Computed values

We ran TASK on C_O near the a-Al2O3/a-In3GaZn2O8 interface (within non-crystalline Al2O3, 0.3 Å from interface no. 1) (remark: one site in one model; a metastable level in HSE06; the same calculation in HSE06 missed its lab check) and found that its (-1/-2) charge transition level above the a-In3GaZn2O8 VBM is 0.70 eV.